Crystal  Symmetry  Method  DOS at the Fermi level [per eV per atom]
tetragonal ordered MnFeNiGa0.5Al0.5  P-4m2  r2SCAN meta-GGA  0.58